First-principles data

MEAM (force field) gives tetragonal Ni6FeMn (P4/mmm) (+1.6% (001) biaxial strain) an energy difference ΔE with respect to the unstrained lattice of 4.264 meV/atom and a mean in-plane normal stress in the tension-positive convention of 3.696 GPa.